Computed values

At the PET-OMAD-S (machine-learned potential) level, Zr$_{3}$Rh$_{2}$Ga$_{4}$ (P$\bar{6}$) (under 8 GPa pressure) shows a volume of 16.0 Å³/atom. According to HSE06, Al$_{2}$PbZrO$_{6}$ (R3) has an onset of strong absorption (10 per μm) of 4.768 eV, a reflectance at 589 nm of 13.47 %, a refractive index at 589 nm of 2.160, an extinction coefficient at 589 nm of 0.000, a refractive index at 193 nm of 2.587 and an extinction coefficient at 193 nm of 0.889. At the PBEsol level, MoSi2-type Ti$_{2}$Pd (uniaxially strained by +1.5% along [001], zero transverse strain) shows a density of states within about 0.2 eV of the Fermi level of 0.646 states/eV per atom, a mean Fermi velocity of 4.107 10⁵ m/s, an energy relative to the unstrained cell of 1.608 meV/atom and a uniaxial stress, positive in tension of 2.653 GPa. According to EAM (force field), TiPt$_{2}$Al (P4/mmm) ((001)-plane biaxial strain: -2%) (remark: doubtful: it relaxed to a cell whose proportions differ from the given one's by over 8%) has a lowest optical phonon at the zone centre (negative if imaginary) of 59.37 cm⁻¹. At the PBEsol level, HfRhCuZn (I-4m2) (on the lattice of HfRhPtZn) shows a density of states within about 0.2 eV of the Fermi level of 0.654 states/eV per atom and a mean Fermi velocity of 2.844 10⁵ m/s. According to r2SCAN, SrNiF$_{4}$ (Cmcm) (cell parameters taken from SrHgF$_{4}$) has a largest spin moment on one atom of 1.813 μB. At the r2SCAN level, Y$_{2}$MnZrS$_{6}$ (R3) shows a formation energy of -1.94 eV/atom. According to PBEsol, HgWF6 (R-3) has an onset of strong absorption (10 per μm) of 1.511 eV, a reflectance at 589 nm of 3.151 %, a refractive index at 589 nm of 1.432, an extinction coefficient at 589 nm of 0.000, a refractive index at 193 nm of 0.701 and an extinction coefficient at 193 nm of 1.034. According to PBEsol, Sc$_{2}$In$_{2}$GaN$_{5}$ (R3m) (under 20 GPa pressure) has an electron effective mass of 0.52 m_e. According to PBEsol, RbLiMoO4 (P31c) has a volume of 17.9 Å³/atom. According to AM05+SOC, manganese disilicide (Fm$\bar{3}$m) has a density of states within about 0.2 eV of the Fermi level of 0.790 states/eV per atom, a largest spin moment on one atom of 1.505 μB and a largest orbital moment on one atom, in size of 0.034 μB. At the SCAN+rVV10 level, Zn$_{2}$SnSiP$_{4}$ (I$\bar{4}$) shows a formation energy of -0.29 eV/atom. At the MACE-MPA-0+D3(BJ) (machine-learned potential) level, SrZrP$_{2}$O$_{8}$ (P$\bar{3}$m1) shows a lowest optical phonon at the zone centre (negative if imaginary) of -69.65 cm⁻¹. According to r2SCAN, Cu$_{4}$Ge$_{2}$Se$_{3}$S$_{3}$ (Pm) has a density of states within about 0.4 eV of the Fermi level of 0.601 states/eV per atom and an energy relative to the Pmm2 order with 56% unlike pairs of 127.2 meV/atom. At the MS0 level, Sr$_{3}$FeRuO$_{8}$ (R3m) shows a magnetic moment of 0.39 μB/atom. At the RPA@r2SCAN level, V2Pb (I4/mmm) shows a formation energy of 0.15 eV/atom.